Computed values

DFT-r2SCAN gives the (110) surface plane of CsCl-type YCd (terminated by YCd over YCd) a surface energy γ of 1.08 J m-2. r2SCAN with HSE06 band edges predicts that a cobalt-on-germanium substitution (CoGe) in GeS₂ (I4̄2d) has a transition level ε(1+/0) measured from the VBM of 0.54 eV, a transition level ε(1+/0) measured down from the CBM of 3.17 eV, a transition level ε(0/1−) measured from the VBM of 1.34 eV, a transition level ε(0/1−) measured down from the CBM of 2.36 eV, a transition level ε(1−/2−) measured from the VBM of 2.42 eV and a transition level ε(1−/2−) measured down from the CBM of 1.28 eV. DFT-r2SCAN gives the (111) surface of Sr2Rh4PtB4 (Fmmm) (ending in Rh over Sr) a workfunction of 3.38 eV. DFT-HSE06 predicts that the (001) surface plane of alpha-Na₃AlH₆ (terminated by H over 2 Na, from the bulk band edges) has an ionisation energy of 5.05 eV. DFT-HSE06 predicts that the (001) surface plane of CrMoO₄F (P4/nmm) (terminated by CrO₄F over 2 Mo, from the bulk band edges) has a conduction band minimum below the vacuum level of 4.19 eV. DFT-r2SCAN gives the nitrogen–nitrogen complex (NO–NO) in alpha-quartz SiO₂ (P3₂21) (remark: the host may rearrange around N_O–N_O(+2)) a transition level ε(2+/1+) measured from the VBM of 0.01 eV. DFT-HSE06 predicts that interstitial silver (Agᵢ) diffusion in wurtzite GaN (singly positive) (remark: this method missed its lab check) has a hopping barrier within the (0 0 1) plane of 0.34 eV. r2SCAN+rVV10 gives a random alloy of AgIn0.75Ga0.25Te2 (I-42d) a mixing energy of 2.3 meV atom⁻¹, a regular-solution interaction parameter of 0.048 eV per shared site, a crystallographic density Dx of 5.94 g/cc and a relative excess volume V^E/V_Vegard of 0.0 %. DFT-HSE06 gives interstitial O in K2Zn(H2P2O7)2·2H2O (P-1) a transition level ε(2+/1+) measured from the VBM of 0.95 eV, a transition level ε(2+/1+) measured down from the CBM of 6.19 eV, a transition level ε(1+/0) measured from the VBM of 1.99 eV, a transition level ε(1+/0) measured down from the CBM of 5.14 eV, a transition level ε(0/1−) measured from the VBM of 3.22 eV and a transition level ε(0/1−) measured down from the CBM of 3.91 eV. DFT-r2SCAN gives β-PaH₃ a nearest-neighbour spacing d(H–H) of 2.07 Å and a Pa–H nearest-neighbor distance of 2.28 Å. r2SCAN+rVV10 with HSE06 band edges gives a nitrogen-on-tellurium substitution (NTe) in MgHg₂CdTe₄ (I4̄2m) (optimal growth conditions for forming the defect) (remark: further charges may be stable) a formation energy at the VBM for charge state +1 of 3.93 eV and a formation energy at the VBM for charge state -1 of 4.00 eV. r2SCAN+rVV10 with HSE06 band edges predicts that interstitial H in PtS2 (R-3m) has a N_unpaired (q = +1) of 0.00, a N_unpaired (q = 0) of 1 and a N_unpaired (q = -1) of 0.00.